The Zn<sub>Al</sub>–Ga<sub>Al</sub> center in wurtzite AlN (P6<sub>3</sub>mc) (charge +1, spin 1, about Cs symmetry, nucleus: Al with 4 N at 1.87 to 1.91 Å, 1.91 Å from the atom with the most spin) was studied in HSE06, where its ²⁷Al C<sub>Q</sub> equals 4.44 MHz, its asymmetry parameter of the electric-field-gradient (EFG) tensor equals 0.44, its Voronoi spin population of the atom equals -0.002 electrons, its N<sub>s</sub>↑ − N<sub>s</sub>↓ in the atom's PAW sphere equals -0.003 electrons, its integrated p spin density inside the atomic PAW sphere equals -0.003 electrons and its d-projected spin magnetization within the atom's PAW sphere equals 0.004 electrons.